## gas-phase ion-pair formation e⁻ + LaCl3(NMe3) → LaCl3⁻ + NMe3⁺ + e⁻
B2GP-PLYP-D3(BJ)//ωB97X-D3(BJ) results
remark: not checked against measurements
minimum energy thermochemically required for the reaction at 0 K: 7.89 eV

## O_i near the interfaces of ZrO₂ with a SiO₂ interlayer on Si(001), depth 0.9 Å in a-SiO₂ from interface 1, top Si(001) face/SiO₂, binds to 2 Si in charge state +1 and to 2 Si in charge state -2
HSE06 hybrid DFT results
remark: one site in one model; its rebonding leaves an atom further out short of a bond; the defect moves or rebonds away from this site; not converged with the cell's size; this method missed its lab check
effective correlation energy U (negative for negative-U behavior), charge state 0: 0.70 eV

## Sc-doped antipolar o-ZrO₂ (Pbca), Sc on 6.25% of cation sites, 1.56% compensating and 3.12% uncompensated V_O as fractions of O sites, σ = 0, single SQS configuration, Zr₃₀Sc₂O₆₁
DFT-LDA results
remark: not checked against measurements
shortest pseudocubic lattice parameter: 4.985 Å
middle pseudocubic lattice parameter: 5.018 Å
longest pseudocubic lattice constant: 5.197 Å

## otherwise H-covered Si(110), gain peak (mostly the Si-H stretch of SiH bonded to three Si; the higher in wavenumber of 2 such) in the infrared difference spectrum (after less before, reacting groups only, field normal to the surface, 20 cm-1 line width) of the step SiCl4(g) → SiCl3* + Cl* (at two bonded surface atoms (bare Si and bare Si)), 1.3 nm² cell
r2SCAN+rVV10 results
remark: not checked against measurements; the product may have lower forms
IR intensity gain per cell, expressed as a single line of equal peak height: 1.7 km/mol

## Be at the coincidence interface of Cu(111) with N-terminated TiN(111), one solute atom per 0.66 nm², matched at 4:3 surface cells, rotated by 30°, TiN strained by -2.4% and -2.4%
r2SCAN meta-GGA results
remark: not checked against measurements; an idealized interface, with no sites tried inside the TiN
ΔE_seg^s, bulk Cu substitutional site → TiN fracture surface (negative if segregation is favored): -2.70 eV

## Cl_i defect in amorphous In-Ga-Zn oxide, cation ratio In:Ga:Zn = 2:1:2, where at net charge -1 it sits as a chloride ion forming a 2.36 Å Cl–Zn bond plus 2.58 Å and 2.83 Å Cl–In bonds, electron chemical potential at the CBM, referred to (1/2)Cl₂
HSE06 (relaxed in HSE06) results
remark: a learned potential made the glass; not checked against measurements; one site in one model; includes a lasting rearrangement of the glass; the glass itself moved as HSE06 relaxed it
defect formation energy, q = -1: -1.40 eV

## a-In–Ga–Zn–O with cation ratio In:Ga:Zn = 1:2:1, Zn atom (bonded to 4 O at 1.93 to 1.97 Å), sample 6, generated by quenching, no defect introduced
HSE06 on r2SCAN geometries results
remark: such values missed their lab check; a learned potential made the glass
C_Q(⁶⁷Zn): 13.5 MHz

## clean rutile SnO₂(110) slab, ordered monolayer of the thiol C11H24S (R-SH → RS* + H*, R = undecyl, H* on a surface anion)
r2SCAN+rVV10 on rev-vdW-DF2 geometries results
remark: this kind of calculation missed its lab check; sensitive to the slab's thickness
molecular areal density of lowest energy per molecule (candidates 2.33, 3.11 and 4.66): 2.33 molecules/nm²

## nickel interstitial in amorphous Al₂SiO₅, midgap Fermi level
DD-PBE0 on r2SCAN geometries results
remark: not checked against measurements; a learned potential made the glass
charge state with the lowest formation energy: 2 e

## non-crystalline InGaZnO₄, O atom (neighbours Ga at 1.81 Å (which has 4 O), In at 2.16 Å (6 O), In at 2.26 Å (6 O); 3.22 Å from the defect) at an O vacancy with one H 3.5 Å away (charge 0; as H on metal; the missing O was bonded to 1 In, 1 Ga and 2 Zn; the metals nearest to the vacant site are Zn at 1.6 Å, Ga at 2.1 Å, Zn at 2.2 Å, Zn at 2.2 Å and Zn at 3.6 Å)
LAK on r2SCAN geometries results
remark: not checked against measurements; a learned potential made the glass; this form is never the stable one in HSE06
¹⁷O isotropic hfcc: -16.2 MHz
smallest-magnitude principal value of the ¹⁷O hyperfine tensor: -6.0 MHz
intermediate-magnitude principal value of the ¹⁷O hyperfine tensor: -6.3 MHz
¹⁷O hyperfine coupling A_zz (largest-magnitude principal value): -36.4 MHz

## thermally activated (plasma-free) ALD of CoSi₂ on CoSi₂(111) with Si termination, half-cycles in the order Co(CH₂CHCH₂)(CO)₃, SiH₂I₂, doses: 10 Pa for 2 s then 100 Pa for 10 s, with 5 s purges
a mean-field microkinetic model on optB88-vdW//rev-vdW-DF2 (worse than guessing on published processes) results
remark: this model missed its lab check; growth from the precursor alone may be false; the model has no sink for the precursor's carbon, so any that stays limits growth; unlimited, CVD-like growth from an endless supply of gas, with solid C favoured
net number of Co atoms deposited per unit area per cycle at 300 °C: 1.6 atoms/nm²
net number of Si atoms deposited per unit area per cycle at 300 °C: 3.1 atoms/nm²

## glassy TiSi₂O₆, reaction Si-O + H2O → Si-OH + H-O of one molecule with one Si-O bond, single bond site chosen for a low-lying transition state (Si–O, 1.61 Å), Si attacked with 4 O bonded, O leaving with 1 Si and 2 Ti bonded at 111° and 138° to the bond, in the final (product) state
r2SCAN+rVV10 results
remark: a learned potential made the glass; other bonds change too; the attacked bond doesn't fully break
distance between the attacked Si and the leaving O: 1.84 Å
d(Si–O) between the attacked atom and the O from the molecule: 1.76 Å
distance of the transferred hydrogen atom from the molecule's oxygen atom: 2.23 Å
O(leaving)–H(transferred) distance: 0.97 Å

## bare (010) surface of NiSi (space group Pnma, b < a and b < c), surface Si atom (bonded to 4 Ni and Si, and to Ru of the adsorbate; 0.2 Å above the adsorbate-free surface's top heavy atom; one of 2 alike) beside intact adsorbed Ru(EtCp)2, adsorbed at a surface density of 0.44 × 10¹⁴ per cm²
r2SCAN on r2SCAN+rVV10 geometries results
remark: the thin slab distorts; the surface is metastable, as it has a lower form; partly dissociated, with a bond stretched by over 18%
ground-state partial charge on Si from Bader analysis: 0.40 e
Bader atomic charge q(Si) in the core-hole final state, hole charge counted: -0.40 e

## amorphous SiO₂ with a surface OH density of 4.1 nm⁻², band of the Si-O stretch of OH bonded to Si (the higher in wavenumber of 2 such; one mode per cell) at the reacting site before the step O-H* + O-HfI3* → (O)2HfI2* + HI (earlier: HfI4 binds at O-H and loses I as HI), supercell cross-section 1.5 nm²
DFT (PBEsol) results
remark: not checked against measurements; one small patch, and a learned potential made the glass; rough, from few k-points
infrared intensity per cell, sum of the two in-plane polarizations: 180 km/mol

## Al3Ti (I4/mmm), free-standing 1.37 nm thick (112) film, D022 structure, 6 atomic layers, 300 K, current along [11-1]
r2SCAN meta-GGA results
remark: not checked against measurements; magnetic here, unlike the bulk, perhaps spuriously; functionals differ widely on its moments
ballistic conductance per unit width: 5.59 G₀/nm
ballistic electrical conductance divided by cross-section area: 0.316 ×10¹⁵ S/m²
specific ballistic conductance (G/A) divided by its bulk value: 0.612
σ/σ_bulk in the constant relaxation time approximation with τ = τ_bulk: 0.359
majority-spin fraction of the ballistic conductance: 49 %

## Rh (Fm-3m), Al-H pair (Al on Rh's site and interstitial H), 108-site supercell, 2.12 Å apart, sharing 4 host neighbours, H beside 5 Rh
r2SCAN meta-GGA results
remark: not checked against measurements
E_b (positive if bound): -0.119 eV